DFT results

hydroxylated α-cristobalite SiO2(101) with 4.9 single silanols per nm², reaction O-Mn(EtCp)* + H2S → O-Mn(SH)* + EtCpH (co-reactant's ligand exchange; following O-H* + Mn(EtCp)2 → O-Mn(EtCp)* + EtCpH; the grafted Mn is bonded to one O and one OH of the surface), A = 1.63 nm² per surface cell / HSE06-D3(BJ)//r2SCAN+rVV10 (remark: r2SCAN+rVV10 missed its lab check on barriers) / barrier height referenced to the adsorbed state 0.54 eV / ΔE‡ measured from the infinitely separated reactants -0.02 eV / Eb,rev referenced to the adsorbed products 0.63 eV / Ea,overall incl. desorption (largest energy increase from any state to a later one) 0.82 eV